First-principles data

monoclinic ScGeSbTe<sub>4</sub> (Cm, #8) was studied in PBEsol, where its theoretical HOMO-LUMO gap equals 0.154 eV. Ge substituting for Sb in In2Ga2As3Sb (Fmm2) (1 in 4) was studied in PBEsol, where its theoretical HOMO-LUMO gap equals 0.000 eV. Within SCAN+rVV10, a Si atom occupying a N lattice site (SiN) (next to 1 In and 5 Sc) in tetragonal Sc<sub>2</sub>InN<sub>3</sub> (P4/nmm, #129) (16.7% Si) is found to have a theoretical HOMO-LUMO gap of 0.000 eV. Within PBEsol, a Pb atom occupying a Ga lattice site (PbGa) in tetragonal ordered In<sub>0.75</sub>Ga<sub>0.25</sub>Sb (I-42m, #121) (1 in 4) is found to have a theoretical HOMO-LUMO gap of 0.000 eV. Within HSE06+D3(BJ), a Sb atom occupying a S lattice site (SbS) (site 2 of 3) in trigonal Hf<sub>3</sub>Sn<sub>2</sub>S<sub>3</sub>Se<sub>7</sub> (P3m1, #156) (1 in 9) is found to have a theoretical HOMO-LUMO gap of 0.000 eV. Within LDA, neutral interstitial H (H<sub>i</sub>) in InAs (indium monoarsenide) (32-atom cell) is found to have a theoretical HOMO-LUMO gap of 0.000 eV. Within HSE06, O substituting for F (2-fold site) in Zn2SiF8 (C2/m) (1 in 24) is found to have a theoretical HOMO-LUMO gap of 3.510 eV, a M<sub>tot</sub> per cell of 1 μB and a highest spin magnetic moment among all atomic sites of 0.747 μB. Within DD-RSH-CAM, a S atom occupying a Cl lattice site (SCl) (site 2 of 2) in rhombohedral RbYIn<sub>2</sub>Cl<sub>6</sub> (R3, #146) (1 in 24) is found to have a theoretical HOMO-LUMO gap of 2.324 eV, a M<sub>tot</sub> per cell of 1 μB and a highest spin magnetic moment among all atomic sites of 0.403 μB. An O atom occupying a F lattice site (OF) (site 3 of 4) in orthorhombic CrF<sub>5</sub> (chromium(V) fluoride) (Pbcm, #57) (1 in 20) was studied in B1WC, where its theoretical HOMO-LUMO gap equals 2.337 eV, its M<sub>tot</sub> per cell equals 3 μB and its highest spin magnetic moment among all atomic sites equals 0.984 μB. A N atom occupying an O lattice site (NO) (site 2 of 4) in triclinic Cs<sub>2</sub>Li<sub>2</sub>TiO<sub>4</sub> (P-1, #2) (1 in 16) was studied in CAM-B3LYP, where its theoretical HOMO-LUMO gap equals 5.546 eV, its M<sub>tot</sub> per cell equals 1 μB and its highest spin magnetic moment among all atomic sites equals 0.678 μB. A neutral native Zn interstitial (Zn<sub>i</sub>) in trigonal ordered ZnSe<sub>0.25</sub>Te<sub>0.75</sub> (P3m1, #156) (32-atom cell) was studied in rSCAN, where its theoretical HOMO-LUMO gap equals 0.000 eV. Within r2SCAN50, a neutral vacant O site (VO) (site 6 of 9) in monoclinic SrPb<sub>2</sub>Ti<sub>3</sub>O<sub>9</sub> (Pm, #6) (30-atom cell) is found to have a theoretical HOMO-LUMO gap of 3.579 eV. Within LC-ωPBE, a Sb atom occupying a Se lattice site (SbSe) in tetragonal ordered BeSe<sub>0.5</sub>Te<sub>0.5</sub> (P-4m2, #115) (1 in 16) is found to have a theoretical HOMO-LUMO gap of 4.834 eV, a M<sub>tot</sub> per cell of 1 μB and a highest spin magnetic moment among all atomic sites of 0.233 μB. Within HISS, O substituting for F (site 1 of 2) in In2TiF6 (C2/m) (1 in 18) is found to have a theoretical HOMO-LUMO gap of 1.207 eV, a M<sub>tot</sub> per cell of 1 μB and a highest spin magnetic moment among all atomic sites of 0.143 μB. Within N12, In2Ga2PAs3 (Fmm2) is found to have a theoretical HOMO-LUMO gap of 0.083 eV. Neutral interstitial H (H<sub>i</sub>) in triclinic CdSnSe<sub>2</sub> (P-1, #2) (24-atom cell) was studied in HSE06, where its theoretical HOMO-LUMO gap equals 0.000 eV. Within PBEsol, a S atom occupying a Ge lattice site (SGe) (site 1 of 3) in trigonal ordered Si<sub>0.5</sub>Ge<sub>0.5</sub> (P3m1, #156) (1 in 12) is found to have a theoretical HOMO-LUMO gap of 0.000 eV. GaGeSe (R-3m) was studied in rVV10, where its theoretical HOMO-LUMO gap equals 0.000 eV. A Zn atom occupying an Al lattice site (ZnAl) in cubic Nb<sub>3</sub>Al<sub>2</sub>C (P4<sub>1</sub>32, #213) (6.25% Zn) was studied in HSE06, where its theoretical HOMO-LUMO gap equals 0.000 eV. trigonal ordered CdSe<sub>0.625</sub>Te<sub>0.375</sub> (P3m1, #156) was studied in BEEF-vdW, where its theoretical HOMO-LUMO gap equals 0.157 eV. Within HISS, a N atom occupying an O lattice site (NO) in a sheet of H<sub>2</sub>P<sub>2</sub>ZrO<sub>6</sub> (1 in 18) is found to have a theoretical HOMO-LUMO gap of 3.832 eV, a M<sub>tot</sub> per cell of 1 μB and a highest spin magnetic moment among all atomic sites of 0.578 μB. Within DD-r2SCANH, a Mo atom occupying a Ta lattice site (MoTa) in orthorhombic SbTaO<sub>4</sub> (Pnna, #52) (1 in 8) is found to have a theoretical HOMO-LUMO gap of 2.523 eV, a M<sub>tot</sub> per cell of 1 μB and a highest spin magnetic moment among all atomic sites of 0.532 μB. Within HSE03, a S atom occupying a Br lattice site (SBr) in a sheet of Sr<sub>2</sub>SeBr<sub>2</sub> (1 in 14) is found to have a theoretical HOMO-LUMO gap of 1.334 eV and a M<sub>tot</sub> per cell of 1 μB. Within HSE06, monoclinic MnPtSe<sub>4</sub> (C2/m, #12) (remark: not the ground state; doubtful: the moment doesn't fit the electron count, so bands are partly filled on this k-mesh) is found to have a theoretical HOMO-LUMO gap of 0.000 eV and a highest spin magnetic moment among all atomic sites of 3.851 μB. Within HISS, a Ru atom occupying a Fe lattice site (RuFe) (site 2 of 2) in triclinic LiFeO<sub>3</sub> (P1, #1) (1 in 6) (remark: not the ground state) is found to have a theoretical HOMO-LUMO gap of 2.076 eV, a M<sub>tot</sub> per cell of 16 μB and a highest spin magnetic moment among all atomic sites of 2.842 μB. FeAs2O (Pmc21) was studied in evGW0@r2SCAN (remark: doubtful), where its theoretical HOMO-LUMO gap equals 0.388 eV. Within PBEsol, a Se atom occupying an O lattice site (SeO) (next to 3 Cd and 1 Zn) in rhombohedral ordered Cd<sub>0.5</sub>Zn<sub>0.5</sub>O (R3m, #160) (1 in 16) is found to have a theoretical HOMO-LUMO gap of 0.000 eV. A neutral vacant Ga site (VGa) (site 4 of 6) in rhombohedral Ga<sub>6</sub>AlP<sub>6</sub>As (R3m, #160) (42-atom cell) was studied in HSE06, where its theoretical HOMO-LUMO gap equals 0.000 eV. Br substituting for Se (site 1 of 2) in MgGaAlSe2Te2 (P1) (1 in 10) was studied in DD-r2SCANH, where its theoretical HOMO-LUMO gap equals 1.402 eV, its M<sub>tot</sub> per cell equals 1 μB and its highest spin magnetic moment among all atomic sites equals 0.262 μB. Neutral antisite Cd on the Sn sublattice (CdSn) (site 2 of 2) in orthorhombic CsKCdSn (Amm2, #38) (32-atom cell) was studied in HSE06 (remark: doubtful), where its theoretical HOMO-LUMO gap equals 0.137 eV. A Cd atom occupying a Bi lattice site (CdBi) (3-fold site) in pilsenite (Bi<sub>4</sub>Te<sub>3</sub>) (1 in 16) was studied in vdW-DF3-opt2, where its theoretical HOMO-LUMO gap equals 0.000 eV. Within mBJ, a Cd atom occupying a Ga lattice site (CdGa) in SC16 gallium monoarsenide (Pa-3, #205) (1 in 16) is found to have a theoretical HOMO-LUMO gap of 0.000 eV.